Within RPBE on r2SCAN geometries, Si incorporated on the Al sublattice (SiAl) in Ru₂Al₃ (I4/mmm) (most stable of the symmetry-inequivalent sites) (remark: not checked against measurements) is found to have a defect formation energy of dissolved Si, chemical potentials fixed by bulk Si and bulk Al of -0.21 eV.
An O atom (neighbours Ga at 1.81 Å (which has 4 O), Ga at 1.90 Å (5 O), In at 2.08 Å (5 O)) in non-crystalline In-Ga oxide of metal composition In:Ga = 1:2 (quenched structure 8, no defects) was studied in r²SCAN (remark: not checked against measurements; a learned potential made the glass), where its initial-state oxygen 1s core-electron binding energy minus its mean value in the film without defects equals -0.23 eV.
Within HSE06 on r2SCAN geometries, a Ga atom (bonded to 4 O at 1.82 to 1.90 Å) (the lower in coupling of 2 such) in amorphous Ga₂O₃ (quenched structure 8, no defects) (remark: such values missed their lab check; a learned potential made the glass; the sign means little, as η is near 1) is found to have a ⁷¹Ga quadrupolar coupling constant C_Q of -17.1 MHz.
Within harmonic transition-state theory on r2SCAN+rVV10//rev-vdW-DF2, the reaction Ru(dmpd)2* → Ru(CH3C(CH)CHC(CH2)CH3)(dmpd)* + H* on Ru(0001) (dmpd: 2,4-dimethylpentadienyl) (remark: the same calculation in rev-vdW-DF2 missed its lab check on barriers) is found to have a log10 of the forward rate constant in s⁻¹ at 200 °C of 11.9, a log10 of the forward rate constant in s⁻¹ at 300 °C of 12.1, a log10 of the forward rate constant in s⁻¹ at 400 °C of 12.3 and a log10 k_b (s⁻¹ per site, unit coverages) at 300 °C of -16.9.
Within RPBE//r2SCAN+rVV10, the reaction O-H* + Cr(acac)3 → O-Cr(acac)2* + Hacac (first ligand exchange) on alpha-cristobalite SiO₂ (101) surface, single silanol coverage 4.9 /nm² (lateral cell area of 1.63 nm²) (remark: r2SCAN+rVV10 missed its lab check on barriers; the saddle may be that of another motion) is found to have a forward activation energy, maximum minimum-to-transition-state rise of 1.43 eV and a barrier of the reverse reaction, largest rise from a local minimum to a saddle point of 0.78 eV.
an O vacancy near the interface of amorphous La2O3 on amorphous HfO2 (0.5 Å into the amorphous HfO2 from interface 1) was studied in HISS (remark: one site in one model; shallow levels aren't counted; a lower structure may be missing), where its thermodynamically stable charge state with E_F at the valence band maximum of amorphous La₂O₃ equals 2 e and its q at E_F = E_CBM of amorphous La₂O₃ equals -2 e.
polar o-HfO₂ with 6.25% of the cations replaced by Sn ((111) film, +2% biaxial strain, Hf₃₀Sn₂O₆₄ SQS cell, homogeneous polarization switching via Pbcm with O crossing the cation planes) was studied in r2SCAN+rVV10, where its mean anion–cation relative displacement equals 0.763 Å and its path-averaged effective charge of an anion equals -2.06 e.
Within BEEF-vdW on rescaled rev-vdW-DF2 geometries, Ir in place of one Al atom in the top plane of the Al/Rh-terminated RhAl(110) surface (remark: the same calculation in rev-vdW-DF2 missed its lab check on pure metals) is found to have a substitution energy E_sub (Ir on the Al site, elemental solid reference states) of 2.79 eV and an E_seg (vs. equivalent site 4.3 Å deep, negative when this site is preferred) of -0.73 eV.
Within r²SCAN, Sb impurity in W₂C (P-31m) (chemical potentials bounded by the elemental phases or spontaneous vacancy formation, competing compounds not considered) (remark: this method missed its lab check; this route is in doubt) is found to have an equilibrium activation energy for diffusion by the W vacancy mechanism, relative to its most stable site (W-rich limit) of 3.27 eV and an equilibrium activation energy Q for diffusion via W vacancies in the C-rich limit, measured from its lowest-energy site of 3.23 eV.
Pb on Ge's site in diamond-cubic Ge (Fd-3m) (neutral) was studied in r2SCAN + T-matrix (remark: not checked against measurements), where its ν_res, lowest resonant scattering frequency of phonons, sharp or broad, from phase shifts equals 1.6 THz.
Within r2SCAN+rVV10, the reaction Ti(NMe2)4 → Ti(NMe2)3* + NMe2* (dissociative adsorption) on clean Co(0001) (lateral cell area of 0.84 nm²) is found to have a zero-point vibrational energy (ZPVE) correction to the adsorption energy of the reactant before it reacts of 0.00 eV and a zero-point correction to ΔE_rxn, from the separated reactants to the product of 0.00 eV.
Within r2SCAN+rVV10//rev-vdW-DF2, the elementary step Si₃H₈* → SiH₃SiHSiH₃* + H* on the F-precovered (5.1 per nm²) Si-terminated IrSi(011) surface, axes b < a < c (lateral cell area: 1.57 nm²) (remark: the same calculation in rev-vdW-DF2 missed its lab check on clean surfaces' barriers; a bond is so stretched that an adsorbate may be little more than its pieces; an adsorbed state may be short-lived; the saddle is mainly another motion than the bond's breaking) is found to have a reverse E_a relative to isolated adsorbed products of 2.52 eV.